uncharged 180° domain wall in a CuInP2S6-type monolayer of CuGaP2S6, started between two rows of mobile ions, two walls per 2 cells by DFT-LDA (remark: not checked against measurements; the wall may be at a saddle, and functionals differ widely) -> wall energy (negative if stripes are preferred) -6.99 meV/Å, peak polar displacement between the walls as a share of the uniform layer's 1.01
SnS-type GeSe monolayer, uncharged 180° domain wall, at +4% strain along the armchair axis with the other axis held, started between two rows, two walls per 10 cells by DFT (PBEsol) (remark: not checked against measurements; the wall may be at a saddle, and functionals differ widely) -> wall energy (negative if stripes are preferred) 62.28 meV/Å, wall width (from the steepest gradient between rows) 6.2 Å, peak polar displacement between the walls as a share of the uniform layer's 0.98